Simulation summary

Task: estimate the HISS result for the (10-10) surface of AcOH [R-3m] (6.0 Å film).
Answer: calculated E_gap 2.8 eV

Q: What does hybrid DFT (HSE06) give for the (11-20) In2CoNiSb2 surface [#160] (6.5 Å film)?
A: The calculated E_gap is 0.0 eV.

Q: What does hybrid DFT (HSE06) give for Cs2OsCl6 [#225] (remark: doubtful: the run may have ended in a false, metastable or unconverged electronic or spin state)?
A: The calculated E_gap is 0.0 eV.

Q: What does DFT (r2SCAN) give for the (11-20) surface of IrF3 [R-3c] (12.4 Å film)?
A: The calculated E_gap is 0.8 eV.